Compound; Symmetry; System; Functional; Remark; Result
perovskite SrTiO3 with 2 Na for Sr and 2 Ta for Ti in 8 formula units; -; one quasi-random cell, stress-free, space group Cm, pseudocubic axes a ≤ b ≤ c, single domain at 0 K and fixed strain; DFT-LDA; "the same calculation in r2SCAN+rVV10 missed its lab check; a very soft mode makes the permittivity uncertain along one axis; the cell is polar, so this may be a frozen ferroelectric's response; omits the quantum motion that keeps real SrTiO3 non-polar"; "average static dielectric constant 117; static κ along the a axis 95.6; static dielectric constant along b 127; static dielectric constant along c 127"
a-In-Zn-O (cation ratio In:Zn = 1:2); -; "O atom (neighbours Zn at 1.92 Å (which has 3 O), Zn at 1.96 Å (4 O), Zn at 2.03 Å (4 O), Zn at 2.06 Å (5 O); 2.75 Å from the defect) at an O vacancy (charge +2; the missing O was bonded to 1 In and 3 Zn; nearest metals In at 2.3 Å, Zn at 2.4 Å, Zn at 2.5 Å, Zn at 2.7 Å and Zn at 3.3 Å), smeared by 1 eV, energy axis anchored to the peak position measured for ZnO"; r2SCAN with a full core hole; "such values missed their lab check; a learned potential made the glass"; "O K-edge XANES onset energy at σ = 0.25 Mb 532.05 eV; centroid energy of the O K-edge absorption spectrum between 528 and 548 eV 538.56 eV; X-ray absorption peak energy E_p (O K edge, 1st of 2 peaks) 533.9 eV; absorption peak position E_peak at the O K edge (peak 2 of 2) 540.4 eV"
MoBr3* → MoBr2* + Br* on Si-terminated Mo3Si(110) with 17.7 Si/nm² preadsorbed; -; slab cell with a surface area of 1.35 nm²; rev-vdW-DF2; "this method puts whole depositions too far uphill; the surface itself rearranges; an adsorbed state may be short-lived; the search may have missed a lower arrangement of the layer"; reaction energy with each species adsorbed separately -0.32 eV
formation of GeH3Br and GeBr(OH)2(GeH3) from Br2 and Ge(OH)2(GeH3)2 in aqueous solution; -; undissociated solutes at 1 mol L⁻¹ in pure water, no explicit solvent molecules; LC-ωPBE-D3(BJ)/SMD//B3LYP-D4; checked against only a few measurements; Δ_rG(25 °C) -252.6 kJ/mol
ordered Mg0.25Zn0.75Se; P-43m, #215; arsenic-for-zinc substitution, ordered phase of the alloy; r2SCAN meta-GGA; -; "Bader charge of the As atom in charge state +2 0.66 e; Bader charge of the As atom in charge state +1 0.66 e; Bader charge of the As atom in charge state 0 0.42 e; Bader charge of the As atom in charge state -1 0.17 e"
Ni2Al3; P-3m1; free-standing 0.2 nm thick (11-20) film, 1 atomic layer; PBEsol on rescaled r2SCAN geometries; this method missed its lab check on elements' work functions; work function 4.64 eV
amorphous In-Ga-Zn oxide (In:Ga:Zn = 1:3:6); -; O atom (bonded to 1 Ga and 2 Zn at 1.82 to 1.94 Å), defect-free, quenched sample 7; LAK on r2SCAN geometries; "such values missed their lab check; a learned potential made the glass; the sign means little, as η is near 1"; oxygen-17 quadrupolar coupling C_Q -2.90 MHz
wurtzite gallium mononitride; -; pair made of a sulfur-for-nitrogen substitution and a manganese-for-gallium substitution, charge +1, spin 2, about Cs symmetry, nucleus: Ga with 4 N at 1.93 to 1.96 Å, 2.95 Å from the atom with the most spin; DD-PBE0 on HSE06 geometries; -; "C_Q(⁶⁹Ga) -7.27 MHz; Voronoi atomic spin population ρ 0.007 electrons"
CHC(C)NH2 adsorbed on Co/Si-terminated CoSi2(110); -; -; r2SCAN+rVV10//rev-vdW-DF2; the same calculation in rev-vdW-DF2 missed its lab check; reaction energy to form it from the gases CH4, NH3 and H2 4.17 eV
first intermediate in the aqueous cleavage of the Hf-O bond of HfF3-OHf(OH)3 (a cluster model of HfO2) by H2O2 (keeping its O-O bond); -; "3 further explicit waters, etchant at 1 mol/L, a path on which the metal first binds the new group; at this point: with the bond whole and a new group other than water on the metal"; B3LYP-D4/C-PCM; -; Hf-O bond distance (bond to the leaving group) 2.158 Å
non-crystalline Al2O3 layer over a non-crystalline InGa3Zn2O8 underlayer; -; model's only O atom bonded to two Al, one In and one Zn in the amorphous Al2O3 in a stack; PBEsol on HSE06 geometries; "atoms' shifts narrowly missed their lab check; one small model of the interface"; initial-state O 1s core-level shift relative to the mean line inside amorphous Al2O3 0.34 eV
gas-phase oxygen atom transfer (OAT) reaction of Ru(CO)3 with N2O forming RuO(CO)3 and N2; -; -; ωB97X-D3(BJ); -; "new Ru–O bond length in the first product 1.71 Å; Mayer's bond order for the new ruthenium-oxygen bond in the first-listed product 1.66; Ru Hirshfeld charge (first product) 0.41 e"